Simulation summary

zinc(II) selenide, H interstitial, charge +1, C3v symmetry, local vibrational mode: the 2nd highest of 2, a bend or wag of H across its bond to Se, 2-fold degenerate
functional: HSE06 at r2SCAN's lattice
vibrational wavenumber in the harmonic approximation using a cell with 64 sites and a single k point: 383 1/cm

gaseous MoF5Cl⁻, doublet, anion of: chloropentafluoromolybdenum
functional: ωB97X-D3(BJ)
most positive spin population of an individual fluorine atom from Hirshfeld analysis: 0.06
Hirshfeld ρs(Cl): 0.04